First-principles data

Q: What does LC-ωPBE-D3(BJ)/SMD//B3LYP-D4 give for the aqueous WO2(OH)-OWO2OH + HCl reaction (W–O cleavage, WO3 cluster model) (+3 explicit H2O, 1 M etchant in already associated form, alternative to the lowest route found, entering ligand binds the metal first) (remark: this method missed its lab check; the metal has fewer neighbors than in many solids, so may react far more easily than its film; the metal may hold too few waters; ωB97M-V's barriers on metals are below measured ones; forms with a further bridge, which can be much lower, were left out)?
A: The Gibbs energy of activation at 25 °C taken as the largest increase from the reactants or any preceding minimum is 54.2 kJ mol⁻¹.

Task: estimate the LC-ωPBE-D3(BJ)/SMD//B3LYP-D4 result for the aqueous cleavage of the Ta-O bond of TaO(OH)2-OTaO(OH)2 (a cluster model of Ta2O5) by HF2⁻ (6 further explicit waters, etchant at 1 mol/L, a path on which the metal first binds the new group) (remark: this method missed its lab check; rough, as its top isn't a saddle; the metal has fewer neighbors than in many solids, so may react far more easily than its film; the metal may hold too few waters; ωB97M-V's barriers on metals are below measured ones; forms with a further bridge, which can be much lower, were left out).
Answer: Gibbs energy of activation at 25 °C taken as the largest increase from the reactants or any preceding minimum 66.1 kJ mol⁻¹ and decadic logarithm of the Eyring–Polanyi rate per bond in s⁻¹ at 25 °C with etchant at 1 mol dm⁻³ 1.2

Q: What does r2SCAN-D4/SMD//B3LYP-D4 give for Ge–O bond cleavage in Ge(OGeH3)(OH)2-OGeH3 (a cluster model of GeO2) by OH⁻ in aqueous solution (plus 3 explicit H2O, etchant conc. 1 M, proceeding associatively) (remark: this method missed its lab check)?
A: The Gibbs energy of activation at 25 °C taken as the largest increase from the reactants or any preceding minimum is 32.3 kJ mol⁻¹ and the decadic logarithm of the Eyring–Polanyi rate per bond in s⁻¹ at 25 °C with etchant at 1 mol dm⁻³ is 7.1.

Q: What does ωB97M-V/SMD//B3LYP-D4 give for In–N bond cleavage in InF2(H2O)-NHIn(OH)2(H2O) (a cluster model of InN) by HF together with H3O⁺ in aqueous solution (3 more waters included explicitly, 1 mol dm⁻³ etchant with its components already associated, metal first takes up the new ligand) (remark: this method missed its lab check; the metal has fewer neighbors than in many solids, so may react far more easily than its film; the metal may hold too few waters; ωB97M-V's barriers on metals are below measured ones; forms with a further bridge, which can be much lower, were left out)?
A: The Gibbs energy of activation at 25 °C taken as the largest increase from the reactants or any preceding minimum is 84.2 kJ mol⁻¹ and the log10 of the pseudo-first-order Eyring rate constant per bond in s⁻¹ at 25 °C and 1 mol/L preassociated etchant is -2.0.

Task: estimate the LC-ωPBE-D3(BJ)/SMD//B3LYP-D4 result for the aqueous-phase scission of the Si-C linkage by HF in the Si(OH)3-CH3 cluster representing a low-κ SiCOH dielectric (4 additional explicit water molecules, 1 M etchant, associative pathway, not the lowest path found) (remark: this method missed its lab check).
Answer: Gibbs energy of activation at 25 °C taken as the largest increase from the reactants or any preceding minimum 171.8 kJ mol⁻¹

Q: What does PBE0-D3(BJ)/SMD//B3LYP-D4 give for H3O⁺-mediated hydrolytic rupture of the Ti–N bond of the oxidized titanium nitride surface model TiF3-NH2 in aqueous acid (hydrolysis reaction, 3 additional explicit waters, etchant concentration 1 mol/L) (remark: this method missed its lab check; the metal has fewer neighbors than in many solids, so may react far more easily than its film; the metal may hold too few waters; ωB97M-V's barriers on metals are below measured ones)?
A: The Gibbs energy of activation at 25 °C taken as the largest increase from the reactants or any preceding minimum is 70.9 kJ mol⁻¹ and the decadic logarithm of the Eyring–Polanyi rate per bond in s⁻¹ at 25 °C with etchant at 1 mol dm⁻³ is 0.4.

Q: What does LC-ωPBE-D3(BJ)/SMD//B3LYP-D4 give for the aqueous cleavage of the Si-O bond of Si(OSi(OH)3)2(OH)-OSi(OH)3 (a cluster model of SiO2) by water (helped by H3PO4) (plus 3 explicit H2O, etchant conc. 1 M, proceeding associatively) (remark: this method missed its lab check)?
A: The Gibbs energy of activation at 25 °C taken as the largest increase from the reactants or any preceding minimum is 78.4 kJ mol⁻¹ and the decadic logarithm of the Eyring–Polanyi rate per bond in s⁻¹ at 25 °C with etchant at 1 mol dm⁻³ is -0.9.

Task: estimate the LC-ωPBE-D3(BJ)/SMD//B3LYP-D4 result for the Si(CH2OH)(OH)2-OSiH3 + HF + H3O⁺ Si-O bond-cleavage step in water, on a cluster model of a low-κ film or silane monolayer (associative reaction path, 1 M etchant as a preformed complex, 3 added explicit waters) (remark: this method missed its lab check).
Answer: Gibbs energy of activation at 25 °C taken as the largest increase from the reactants or any preceding minimum 49.7 kJ mol⁻¹ and log10 of the pseudo-first-order Eyring rate constant per bond in s⁻¹ at 25 °C and 1 mol/L preassociated etchant 4.1

Task: estimate the ωB97M-V/C-PCM//B3LYP-D4 result for the NH3-assisted oxidation by H2O2 in water of the Ge-Si bond in a Ge(SiH3)2(OH)-SiH3 cluster representing SiGe (alternative pathway (not the lowest found), stepwise oxidation, +3 explicit H2O, 1 M etchant preassociated) (remark: this method missed its lab check; the vibrations don't confirm a saddle; ωB97M-V's barriers for Ge and SiGe are far above those from measured etch rates).
Answer: Gibbs energy of activation at 25 °C taken as the largest increase from the reactants or any preceding minimum 58.3 kJ mol⁻¹

Task: estimate the ωB97M-V/C-PCM//B3LYP-D4 result for the aqueous cleavage of the Ti-O bond of Ti(OH)3-OTi(OH)3 (a cluster model of TiO2) by HF2⁻ with NH4⁺ (3 further explicit waters, etchant at 1 mol/L, its parts already together, an alternative to the lowest path found, a path on which the metal first binds the new group) (remark: this method missed its lab check; the metal has fewer neighbors than in many solids, so may react far more easily than its film; the metal may hold too few waters; ωB97M-V's barriers on metals are below measured ones; forms with a further bridge, which can be much lower, were left out).
Answer: Gibbs energy of activation at 25 °C taken as the largest increase from the reactants or any preceding minimum 64.0 kJ mol⁻¹

Q: What does ωB97M-V/SMD//B3LYP-D4 give for the aqueous oxidation of the Si-Ge bond of Si(OH)3-GeH3 (a cluster model of SiGe) by H2SO5 (3 further explicit waters, etchant at 1 mol/L, its parts already together, multistep oxidation) (remark: this method missed its lab check; ωB97M-V's barriers for Ge and SiGe are far above those from measured etch rates)?
A: The Gibbs energy of activation at 25 °C taken as the largest increase from the reactants or any preceding minimum is 84.2 kJ mol⁻¹ and the log10 of the pseudo-first-order Eyring rate constant per bond in s⁻¹ at 25 °C and 1 mol/L preassociated etchant is -2.0.

Task: estimate the PBE0-D3(BJ)/SMD//B3LYP-D4 result for the hydrolysis of the Si–O bond of Si(CH3)(OH)2-OSiH3 (a low-k organosilicate cluster model) in aqueous solution (in water alone, 1 additional explicit solvent water, direct route with no adduct) (remark: this method missed its lab check).
Answer: Gibbs energy of activation at 25 °C taken as the largest increase from the reactants or any preceding minimum 124.2 kJ mol⁻¹ and log10 of the pseudo-first-order Eyring rate constant per bond in s⁻¹ at 25 °C in pure water -9.0